Computed values

monoclinic gallium oxide, Zn_Ga-Mg_Ga, most stable geometry for each charge state by DFT (r2SCAN) (remark: the pair may not be bound; not checked against measurements) -> Ω_rel for q = -2 with E_F at the valence-band maximum 6.6 Å^3, relaxation volume in charge state -2 with the Fermi level at the conduction band minimum -7.8 Å^3, sensitivity of the defect formation energy to biaxial tensile strain in the (001) plane, charge state -2, electron chemical potential at the VBM -110 meV/%, linear coefficient of E_f(ε) for uniaxial stress in the [100] direction, ε > 0 in tension, charge state -2, ε_F at the VBM -29 meV/%
amorphous Ga-Zn oxide (Ga:Zn = 5:1), O atom (bonded to 2 Ga and 1 Zn at 1.83 to 1.94 Å), defect-free, quenched sample 3 by r2SCAN with semicore states (remark: such values missed their lab check; a learned potential made the glass) -> ¹⁷O C_Q 5.65 MHz
Al(111) (clean surface), C atom (in C5H5; bonded to H and 2 C; one of 4 alike) of the adsorbed product of the step CoCp2 → Co(C5H5)* + C5H5*, coverage 0.91 × 10¹⁴ cm⁻² by r2SCAN ΔSCF on r2SCAN+rVV10 geometries (remark: not checked against measurements; the product may have lower forms) -> XPS chemical shift of C 1s vs. C bonded to 4 H in CH4(g) (adsorbate-free surface work function added) -2.62 eV, initial-state C 1s binding energy shift (vs. C bound to 4 H in gaseous CH4, work function of the adsorbate-free surface added) 1.20 eV, final-state (FS) term of the C 1s CLS (ref. C bound to 4 H in CH4 gas, adsorbate-free surface WF added) -3.82 eV
adsorbate-free rutile-type GeO2(110), ordered monolayer of the alcohol C18H38O (R-OH → RO* + H*, R = octadecyl, H* on a surface anion) by BEEF-vdW on rev-vdW-DF2 geometries (remark: this kind of calculation missed its lab check; sensitive to the slab's thickness; at one density or more, protons moved, so the layer isn't quite the equation's product) -> optimal packing density among 2.8, 3.74 and 4.2 (lowest energy per molecule) 2.80 molecules/nm²
GaAs (gallium arsenide) (F-43m), interstitial O at the core of the 90° Shockley partial dislocation with As core atoms, Burgers vector 1/6⟨112⟩, line along ⟨110⟩, glide plane (111), core structure: glide set, with the double-period reconstruction, one defect per 16.0 Å of line by HSE06 on r2SCAN geometries (remark: the same calculation in r2SCAN missed its lab check in Si) -> binding energy to the dislocation (positive = attractive) at a Fermi level 0.25 eV above the VBM 1.05 eV, binding energy to the dislocation (positive = attractive) at a Fermi level 1.11 eV above the VBM 1.86 eV
monoclinic hafnium oxide (P21/c), O_i-Nb_Hf, charge -2, spin 1/2, about C1 symmetry, nucleus: Hf with 7 O at 2.04 to 2.24 Å, 4.14 Å from the atom with the most spin by r2SCAN on HSE06 geometries -> N↑ − N↓ in the atom's Voronoi cell 0.003 electrons
Ta(NtBu)(NEt2)3 adsorbed on Si(111), with one Cl on each top Si atom, not dissociated, surface concentration 0.65E14 cm-2 by HSE06-D3//r2SCAN+rVV10 (remark: not checked against measurements; the gap nearly closes, so it's sensitive to the cell and method) -> binding energy to the surface (negative if bound) -0.87 eV
In-Ga-Zn oxide (amorphous, 2:3:1 metal atomic ratio), O atom (neighbours Ga at 1.86 Å (which has 4 O), Ga at 1.87 Å (4 O), In at 2.20 Å (6 O)), pristine structure from quench run 6, 1 eV line broadening, absolute energy scale set by the measured peak of ZnO by r2SCAN with half a core hole (remark: not checked against measurements; a learned potential made the glass) -> O K-edge XAS cross section at the maximum of the sole peak 1.44 Mb
amorphous W2C with one added Sb atom, starting positions at the largest voids, after relaxation, mean over sites by PBEsol on r2SCAN geometries (remark: the same calculation in r2SCAN missed its lab check; a learned potential made the glass; other atoms move most in some hops; single hops understate the barrier to diffusion) -> lowest barrier for a single hop 2.43 eV
single F atom inserted into amorphous TaC, in one cell, at the highest saddle of the easiest endless path, with nearby atoms Ta 2.13, Ta 2.16, C 2.27, Ta 2.27, C 2.32, Ta 2.34, Ta 2.67 Å away, without zero-point energy by PBEsol on rescaled r2SCAN geometries (remark: not checked against measurements; a site's energy may be too low, if the glass itself settled; a most stable site has a host atom moved to another place, and a lower one may have been missed; for H in metallic glasses such barriers are mostly above the measured ones; a learned potential made the glass) -> activation energy of the diffusion coefficient 3.02 eV
amorphous In-Ga-Zn oxide (In:Ga:Zn = 1:3:6), O atom (bonded to 2 Ga and 1 Zn; 3.27 Å from the defect) at an O vacancy (charge +2; the missing O was bonded to 1 Ga and 3 Zn; nearest metals Zn at 2.2 Å, Ga at 2.3 Å, Zn at 2.5 Å, Zn at 2.6 Å and Ga at 3.1 Å) by HSE06 on r2SCAN geometries (remark: such values missed their lab check; a learned potential made the glass; includes a lasting rearrangement of the glass) -> ¹⁷O C_Q 4.66 MHz
h-boron nitride, V_B-Si_B, at the measured lattice, charge -3, spin 1/2, about C1 symmetry, nucleus: N with 2 B at 1.38 to 1.39 Å, 2.56 Å from the atom with the most spin by r2SCAN on HSE06 geometries -> ¹⁴N nuclear quadrupole coupling constant -2.20 MHz, N↑ − N↓ in the atom's Voronoi cell 0.021 electrons